Calculated properties

compound	system	method	remark	log10(net TOF / s⁻¹) at 150 °C, without competing reactions	log10(net TOF / s⁻¹) at 250 °C, without competing reactions	log10(net TOF / s⁻¹) at 350 °C, without competing reactions
clean W(110)	reaction HfCp(NMe2)3 → C11H22HfN3* + H* (by C-H scission; HfCp(NMe2)3 = (cyclopentadienyl)tris(dimethylamido)hafnium) at a full inhibitor layer of butyltrihydroxysilane (bound by Si(nBu)(OH)3 → SiC4H11O3* + ½ H2; 5.4 per nm²), less one molecule per cell,, 1.48 nm² supercell, gas pressure 10 Pa	transition-state theory on optB88-vdW//r2SCAN+rVV10	not checked against measurements; from a constrained structure, not a true saddle; the final products' energy is unknown; the reference layer relaxed to a lower form; with estimated vibrations	-69.8	-57.8	-49.7